{"compound": "GaB₂P₃(100) surface", "space_group": "Imm2", "system": "slab thickness = 8.4 Å", "method": "HSE06 hybrid DFT", "valence band maximum below the vacuum level [eV]": 5.94}
{"compound": "MgYPd", "space_group": "P-62m", "system": "Mn substituting for Mg, 1 in 9", "method": "r2SCAN meta-GGA", "N(E) within ~0.4 eV of EF [states/eV per atom]": 0.724, "spin polarisation near the Fermi level [%]": -2.93, "total spin moment per cell [μ_B]": 4.331, "largest atomic spin magnetic moment [μ_B]": 4.305}
{"compound": "Fe₂Co₂PtNi", "space_group": "P3m1", "system": "neutral point defect Ni_Co (11-fold site), 36-atom cell, chemical potentials of the pure elements", "method": "r2SCAN+rVV10", "formation energy [eV]": -0.21}
{"compound": "SrAg₂GaGe", "space_group": "I4mm", "method": "r2SCAN meta-GGA", "lattice parameter a [Å]": 4.526, "length of lattice vector c [Å]": 10.54}
{"compound": "Mo₂V₂S₇Te", "space_group": "P3m1", "method": "rVV10", "N(E) within ~0.4 eV of EF [states/eV per atom]": 0.335, "spin polarisation near the Fermi level [%]": -28.95, "largest atomic spin magnetic moment [μ_B]": 0.805}
{"compound": "D019 MoIr₃", "system": "point defect Ag_Mo, on 1 of 6 sublattice sites", "method": "r2SCAN meta-GGA", "substitution energy [eV]": 2.58}
{"compound": "GeTe", "space_group": "P2₁2₁2₁", "system": "2D sheet, 2L", "method": "HSE06 hybrid DFT", "valence band maximum below the vacuum level [eV]": 5.10}
{"compound": "Fe₃CoPt₂Ni₂", "space_group": "Pmmm", "system": "point defect Al_Fe (next to 4 Fe, 4 Ni and 4 Pt), on 1 of 12 sublattice sites", "method": "r2SCAN meta-GGA", "substitution energy [eV]": -1.24}
{"compound": "LiNbTe2", "space_group": "P63/mmc", "system": "neutral Li-on-Nb antisite, 32-atom cell, from the pure elements", "method": "r2SCAN meta-GGA", "remark": "doubtful: it includes the strain energy of another functional's geometry", "formation energy [eV]": 1.18}
{"compound": "Cu₃SbS₄", "space_group": "Pmn2₁", "method": "DFT (PBEsol)", "enthalpy of formation [eV per atom]": -0.25, "expt.": "Cu3SbS4 (I-42m): formation enthalpy = -200 kJ/mol (298 K, EMF)"}
{"compound": "Ti4CoBi2", "space_group": "I4/mcm", "system": "(101) surface, 8.7 Å film", "method": "DFT (PBEsol)", "surface energy [J/m2]": 1.70}
{"compound": "TiNb2Mo5", "space_group": "I4/mmm", "system": "V substituting for Ti, 1 in 4", "method": "HISS", "N(E) within ~0.4 eV of EF [states/eV per atom]": 0.598}
{"compound": "ScGa₂AlO₆(001) surface", "space_group": "C2/c", "system": "slab thickness = 10.3 Å", "method": "HISS", "EA [eV]": 3.06}
{"compound": "Na₄GeO₄", "space_group": "P-1", "system": "point defect H_O (site 2 of 4), on 1 of 16 sublattice sites", "method": "HSE06 hybrid DFT", "calculated widest gap in the density of states around EF [eV]": 4.401, "calculated energy separation between the highest filled and lowest empty states [eV]": 0.000}
{"compound": "AsSe", "space_group": "Fm-3m", "method": "r2SCAN meta-GGA", "lattice parameter a [Å]": 5.552, "theoretical density [g/cm³]": 5.973, "average nearest-neighbour interatomic distance [Å]": 2.776, "mean Se–neighbor distance (6 nearest neighbors) [Å]": 2.776, "expt.": "AsSe (monoclinic, P21/c): density = 4.811 g/cm³"}
{"compound": "CuNi₅Ag₆Al₄", "space_group": "Fmm2", "method": "r2SCAN+rVV10", "N(E) within ~0.4 eV of EF [states/eV per atom]": 0.476}
{"compound": "Sn₄CdHg₃S₈", "space_group": "P-3m1", "method": "DFT (PBEsol)", "remark": "doubtful: the cell and its end members may not have kept one structure", "mixing enthalpy with respect to P-3m1 SnHgS₂ and P-3m1 SnCdS₂ [meV atom⁻¹]": 63.22}
{"compound": "D019 MoCo3", "space_group": "P63/mmc", "system": "Ir substituting for Mo, 1 in 6", "method": "AM05", "N(E) within ~0.4 eV of EF [states/eV per atom]": 1.133, "spin polarisation near the Fermi level [%]": 0.04, "total spin moment per cell [μ_B]": 8.174, "largest atomic spin magnetic moment [μ_B]": 0.562}
{"compound": "Sr₃Ga₂Al₂", "space_group": "C2/m", "system": "point defect Tl_Al, on 1 of 8 sublattice sites", "method": "r2SCAN+rVV10", "substitution energy [eV]": -0.08}
{"compound": "ScHfN2", "space_group": "R-3m", "system": "(11-20) surface, 9.5 Å film", "method": "HSE06 hybrid DFT", "calculated band gap [eV]": 0.00}
{"compound": "ScZr₂Ni₂", "space_group": "P4/mbm", "method": "DFT (PBEsol)", "bulk modulus [GPa]": 125}
{"compound": "LiBeAs", "space_group": "P6₃mc", "method": "HSE06 hybrid DFT", "lattice parameter a [Å]": 3.845, "length of lattice vector c [Å]": 6.205, "theoretical density [g/cm³]": 3.798, "average nearest-neighbour interatomic distance [Å]": 2.376, "shortest interatomic contact [Å]": 2.323, "expt.": "LiBeAs (ZrSiS type, P4/nmm): density = 3.41 g/cm³ (single crystal)"}
{"compound": "GaAl₄AsSb₄", "space_group": "R3m", "method": "r2SCAN meta-GGA", "lattice parameter a [Å]": 4.304, "length of lattice vector c [Å]": 52.62, "theoretical density [g/cm³]": 4.364, "average nearest-neighbour interatomic distance [Å]": 2.606, "shortest interatomic contact [Å]": 2.462}
{"compound": "MoSSe", "system": "2D sheet", "method": "DFT (PBEsol)", "valence band maximum below the vacuum level [eV]": 5.61}